{"compound": "GaAl3N2As2", "space_group": "P3m1", "system": "Te substituting for As (next to 4 Al), 1 in 8", "method": "MVS", "density of states within about 0.4 eV of the Fermi level [states/eV per atom]": 0.062}
{"compound": "Ga₃AuCa₄", "space_group": "Pmm2", "system": "Pt substituting for Au, on 1 of 4 sublattice sites", "method": "optB88-vdW", "remark": "doubtful: it includes the strain energy of another functional's geometry", "substitution energy [eV]": -0.5}
{"compound": "Bi₂RbBr₇(100)", "space_group": "P1̄", "system": "thickness t = 14.7 Å", "method": "r²SCAN", "remark": "doubtful: it includes the strain energy of another functional's geometry", "surface energy [J/m²]": 0.2}
{"compound": "HfP₂O₆F₂", "space_group": "P3̄m1", "method": "HSE06+D3", "volume [Å³ per atom]": 14}
{"compound": "Ca2MgS3", "space_group": "Immm", "system": "(010) surface, 13.8 Å film", "method": "r²SCAN+D3(BJ)", "electron affinity [eV]": 2.0}
{"compound": "RuSr₃NaO₆", "space_group": "R3̄c", "system": "neutral Na vacancy, 44-site supercell", "method": "GGA-PBEsol", "remark": "not the ground state", "calculated widest gap near the Fermi level [eV]": 0.300, "calculated gap between filled and empty levels [eV]": 0.000}
{"compound": "GaVMgO₄", "space_group": "Imma", "system": "Ni substituting for vanadium, on 1 of 4 sublattice sites", "method": "GGA-PBEsol", "density of states within about 0.4 eV of the Fermi level [states/eV per atom]": 0.328, "spin polarisation near the Fermi level [%]": 87.28, "net spin moment of the cell [μB]": 6.995, "largest spin moment on one atom [μB]": 1.524}
{"compound": "Ti₂Zr₂HfN₅(001)", "space_group": "Immm", "system": "thickness t = 15.6 Å", "method": "r²SCAN+SOC", "calculated band gap [eV]": 0.0}
{"compound": "AlPtNb₆", "space_group": "Pm3̄", "method": "GGA-PBEsol", "volume [Å³ per atom]": 17}
{"compound": "RhBa₂(001)", "space_group": "P4₂/mnm", "system": "thickness t = 11.4 Å", "method": "r²SCAN", "surface energy [J/m²]": 0.5}
{"compound": "MgZr2N3", "space_group": "Pnma", "system": "Co substituting for Mg, 1 in 8", "method": "r²SCAN+rVV10", "density of states within about 0.4 eV of the Fermi level [states/eV per atom]": 0.170, "spin polarisation near the Fermi level [%]": -4.97, "net spin moment of the cell [μB]": 2.337, "largest spin moment on one atom [μB]": 2.091}
{"compound": "HfSnO4", "space_group": "I-4m2", "system": "neutral Sn vacancy, 30-atom cell", "method": "LDA", "net spin moment of the cell [μB]": 4.002, "largest spin moment on one atom [μB]": 0.413}
{"compound": "NbIr8", "space_group": "I4/mmm", "method": "SCAN", "density of states within about 0.4 eV of the Fermi level [states/eV per atom]": 0.869}
{"compound": "GaIn₂PSb₂(100)", "space_group": "I4̄m2", "system": "thickness t = 10.9 Å", "method": "LDA", "remark": "doubtful: it includes the strain energy of another functional's geometry", "surface energy [J/m²]": 0.6}
{"compound": "ordered CsCl₀.₇₅Br₀.₂₅", "space_group": "Pm3̄m", "system": "S substituting for Br, on 1 of 4 sublattice sites", "method": "r²SCAN+D4", "net spin moment of the cell [μB]": 1, "largest spin moment on one atom [μB]": 0.874}
{"compound": "1T-TiSe₂", "method": "r²SCAN+rVV10", "density of states within about 0.4 eV of the Fermi level [states/eV per atom]": 0.289}
{"compound": "Ir₃S₈", "space_group": "R3̄", "method": "MS-B86bl", "density of states within about 0.4 eV of the Fermi level [states/eV per atom]": 0.232}
{"compound": "Cu₂USi₂(100)", "space_group": "I4/mmm", "system": "thickness t = 7.8 Å", "method": "GGA-PBEsol", "mean distance to the nearest neighbour [Å]": 2.451, "distance between the film's outermost nuclei [Å]": 5.952, "shortest distance between two atoms [Å]": 2.317}
{"compound": "CuYbAs₂(100)", "space_group": "P4/nmm", "system": "thickness t = 5.8 Å", "method": "GGA-PBEsol", "surface energy [J/m²]": 1.3}
{"compound": "MgPd2Sb", "space_group": "Fm-3m", "system": "(110) surface, 6.8 Å film", "method": "WC", "remark": "doubtful: it includes the strain energy of another functional's geometry", "surface energy [J/m²]": 0.9}
{"compound": "IrRuBaGe₂", "space_group": "I4̄m2", "system": "neutral Ru vacancy, 25-site supercell", "method": "r²SCAN+SOC", "density of states within about 0.4 eV of the Fermi level [states/eV per atom]": 0.420}
{"compound": "Pb5S3SeTe", "space_group": "Imm2", "system": "(100) surface, 8.5 Å film", "method": "HSE", "calculated band gap [eV]": 1.1}
{"compound": "CuAg₃", "space_group": "P6̄m2", "system": "Ni substituting for Cu, on 1 of 9 sublattice sites", "method": "r²SCAN", "remark": "doubtful: the k-mesh, or the interpolation on it, may be too coarse", "lattice constant a [Å]": 2.827, "lattice constant c [Å]": 9.204}
{"compound": "Co₃CsO₆(010)", "space_group": "C2/m", "system": "thickness t = 8.4 Å", "method": "r²SCAN", "electron affinity [eV]": 5.3}
{"compound": "ZnCuCsSe₂", "space_group": "Cmme", "system": "neutral Cu self-interstitial, 30-site supercell", "method": "HSE", "calculated widest gap near the Fermi level [eV]": 2.546, "calculated gap between filled and empty levels [eV]": 0.000}
{"compound": "AlFe₄W", "space_group": "F4̄3m", "system": "neutral Al on the Fe site, 24-site supercell", "method": "r²SCAN", "mean outward shift of the defect site's first shell of neighbours [Å]": 0.019, "largest shift of a host atom [Å]": 0.041}
{"compound": "IrGe₄", "space_group": "P3₁21", "system": "Ca substituting for Ir, on 1 of 6 sublattice sites", "method": "PET-OMat-S (machine-learned potential)", "substitution energy [eV]": 1.9}
{"compound": "BaAgAlH6", "space_group": "F-43m", "system": "Ga substituting for Al, 1 in 4", "method": "TPSS", "remark": "doubtful: it includes the strain energy of another functional's geometry", "substitution energy [eV]": 1.1}
{"compound": "ZnIr₇", "space_group": "Fm3̄m", "system": "neutral Zn vacancy, 32-site supercell", "method": "r²SCAN+SOC", "density of states within about 0.4 eV of the Fermi level [states/eV per atom]": 0.849}
{"compound": "Co₂MoTi₃Si₃", "space_group": "Amm2", "method": "SG4", "density of states within about 0.4 eV of the Fermi level [states/eV per atom]": 0.580}
{"compound": "Mg5In2Ga", "space_group": "I4/mmm", "method": "PET-OMAD-S (machine-learned potential)", "lowest optical phonon at the zone centre (negative if imaginary) [cm⁻¹]": 67.02}
{"compound": "CdInAsS", "space_group": "R3m", "method": "r²SCAN", "lattice constant a [Å]": 4.250, "lattice constant c [Å]": 20.73}